First-principles data

* interstitial oxygen near the interface between amorphous ZrO2 and the underlying amorphous Al2O3, amorphous Al2O3 layer, 5.1 Å away from interface 2, bonded to 2 oxygen when the charge is +2 and to 3 aluminum when it is -2: TASK (remark: one site in one model; the defect moves or rebonds away from this site; not converged with the cell's size; the same calculation in HSE06 missed its lab check) (0/-2) charge transition level above the a-ZrO2 VBM 1.17 eV